Calculated properties

Y2AlGe3 (Pnma); r²SCAN; ΔE$_f$: -0.71 eV atom⁻¹
Na3Hg (Fm-3m); r²SCAN; ΔE$_f$: -0.14 eV atom⁻¹; vs measured: Na3Hg (phase not stated): formation enthalpy = -11 kcal/mol, or -0.119 eV/atom (298 K)
lithium magnesium platinum arsenide LiMgPtAs (F$\bar{4}$3m); r²SCAN; ΔE$_f$: -0.63 eV atom⁻¹
manganese chromium oxide Mn$_3$CrO$_6$ (Ia$\bar{3}$); HSE; ΔE$_f$: -2.04 eV atom⁻¹